indium monosulfide in Cm, no. 8, no spin
functional: r2SCAN+rVV10
calculated density: 4.53 g cm⁻³
cohesive energy: 3.49 eV/atom
experiment: InS (orthorhombic, Pnnm): density = 5.2 g/cm³ (298 K)

AcRu₄Th₃ in Pm, no. 6
functional: DFT (r2SCAN)
volume: 23.1 Å^3/atom

YbAlV2O8 in C2/m, ion: H, by: interstitial, directions: 1
functional: a learned potential (on structures that it relaxed and DFT didn't)
ML-potential diffusion barrier for interstitial hydrogen along the most favourable path: 0.25 eV

Al₂Re₁₀V₅W₃ in I4/mmm, no. 139
functional: DFT (r2SCAN)
calculated density: 15.76 g cm⁻³
E_compound − E_competing phases: 6 meV per atom
cohesive energy: 6.81 eV/atom
D(EF): 0.47 per eV per atom

C₂₇Ca₂₇Se₈Sn in P6̄m2, no. 187
functional: B3LYP
ΔHf: -0.70 eV/atom

Bi₂O₄Sr in I4/mmm, no. 139
functional: r2SCAN+rVV10
volume: 17.4 Å^3/atom

KMgO₆SbSn in P3̄, no. 147
functional: r2SCAN+rVV10
ΔHf: -2.03 eV/atom

LiNbO3-type magnesium titanate, (112̄0) surface
functional: DFT (PBEsol)
specific surface energy: 1.43 J m-2